{"formula": "180° domain wall on (010) in polar orthorhombic (Pca21) Hf0.5Zr0.5O2", "case": "with the tetragonal pattern reversed and the polar layers in register, which is locally Pbca, cations ordered in planes that alternate along c, at +2% biaxial strain across the polar axis", "xc": "PBEsol", "remark": "not checked against measurements", "σDW [mJ/m²]": 18.3, "wall-migration barrier for the entire wall advancing one step, each O staying in its own cation tetrahedron [mJ/m²]": 586.7, "change in polarization across the wall, with oxygen staying in its cation tetrahedron [μC/cm2]": 93.8}
{"formula": "180° domain wall parallel to (11-20) in ZnO (wurtzite, P6_3mc)", "case": "armchair inversion domain wall, biaxial strain of +5% normal to the polar axis", "xc": "HSE06 on r²SCAN+rVV10 geometries", "remark": "not checked against measurements", "σDW [mJ/m²]": 119.7, "Peierls barrier of the domain wall per unit area [mJ/m²]": 57.9}
{"formula": "the 180° domain wall on (100) in polar orthorhombic (Pca21) ZrO2", "case": "with the tetragonal pattern reversed and the polar layers in register, strained across the polar axis by 0% along a and +1.5% along b", "xc": "r²SCAN+rVV10", "remark": "not checked against measurements", "σDW [mJ/m²]": 262.5, "barrier per unit wall area for the whole wall to advance one step, oxygen through the cation plane [mJ/m²]": 19.0, "field that removes the barrier for the whole wall to move at 0 K (with oxygen crossing the cation plane) [MV/cm]": 2.1, "wall polarization change ΔP, with oxygen crossing the cation layer [μC/cm2]": 134.4, "expansion perpendicular to the domain wall [pm]": -7}
{"formula": "the 180° domain wall on (31-40) in wurtzite AlN", "case": "an IDB* with a kink every 3½ cells, whose step moves those kinks", "xc": "r²SCAN", "remark": "not checked against measurements", "σDW [mJ/m²]": 272.1, "Peierls barrier of the domain wall per unit area [mJ/m²]": 147.5, "polarization change across the domain wall [μC/cm2]": 269.3}
{"formula": "180° domain wall parallel to (10-10) in BN (wurtzite, P6_3mc)", "case": "zigzag inversion domain boundary of IDB* type, (0001) biaxial strain of -4%", "xc": "HSE06 on r²SCAN+rVV10 geometries", "remark": "not checked against measurements", "σDW [mJ/m²]": 983.4}
{"formula": "180° domain wall parallel to (11-20) in Zn0.500Mg0.500O (wurtzite, P6_3mc)", "case": "a-plane (armchair) inversion domain boundary, one random occupation of 240 lattice sites", "xc": "HSE06 on r²SCAN+rVV10 geometries", "remark": "not checked against measurements", "σDW [mJ/m²]": 147, "mean areal energy barrier for flat-wall motion over one step [mJ/m²]": 122}
{"formula": "180° domain wall on (100) in polar orthorhombic (Pca21) HfO2", "case": "with the tetragonal pattern reversed and the polar layers in register, at +2% biaxial strain across the polar axis", "xc": "LDA on r²SCAN+rVV10 geometries", "remark": "not checked against measurements", "σDW [mJ/m²]": 316.9, "barrier per unit wall area for the whole wall to advance one step, oxygen through the cation plane [mJ/m²]": 22.0}
{"formula": "180° domain wall parallel to (11-20) in Al0.750Sc0.125B0.125N (wurtzite, P6_3mc)", "case": "a-plane (armchair) inversion domain boundary, one random occupation of 240 lattice sites", "xc": "PBEsol on r²SCAN+rVV10 geometries", "remark": "not checked against measurements", "σDW [mJ/m²]": 199, "mean areal energy barrier for flat-wall motion over one step [mJ/m²]": 159}
{"formula": "180° domain wall parallel to (31-40) in CdS (wurtzite, P6_3mc)", "case": "IDB* model, kink interval 3½ cells, step mechanism: kink motion", "xc": "r²SCAN", "remark": "not checked against measurements", "σDW [mJ/m²]": 115.8, "Peierls barrier of the domain wall per unit area [mJ/m²]": 45.2, "polarization change across the domain wall [μC/cm2]": 104.7}
{"formula": "the 180° domain wall on (010) in polar orthorhombic (Pca21) Hf0.625Zr0.375O2", "case": "with the tetragonal pattern reversed and the polar layers in register, which is locally Pbca, one random arrangement of 168 sites", "xc": "PBEsol on r²SCAN+rVV10 geometries", "remark": "not checked against measurements", "σDW [mJ/m²]": -24, "mean barrier for the wall to move one step, held flat (with oxygen staying in its cation tetrahedron) [mJ/m²]": 550}
{"formula": "180° domain wall parallel to (10-10) in BeO (wurtzite, P6_3mc)", "case": "zigzag IDB*", "xc": "RPA@r²SCAN on r²SCAN+rVV10 geometries", "remark": "not checked against measurements; in a short cell, with convergence untested", "σDW [mJ/m²]": 228, "Peierls barrier of the domain wall per unit area [mJ/m²]": 534.0}
{"formula": "180° domain wall parallel to (10-10) in CdSe (wurtzite, P6_3mc)", "case": "zigzag inversion domain boundary of IDB* type, (0001) biaxial strain of -3%", "xc": "r²SCAN", "remark": "not checked against measurements", "σDW [mJ/m²]": 117.1, "Peierls barrier of the domain wall per unit area [mJ/m²]": 224.0, "polarization change across the domain wall [μC/cm2]": 106.9}